DFT results

Q: What does PET-OMat-S (machine-learned potential) give for InGaAlSbP4 (Pm) (remark: doubtful: the cell and its end members may not have kept one structure)?
A: The mixing energy relative to InGaAl2P4 and InGaSb2P4 in the Amm2 structure is 61.35 meV per atom.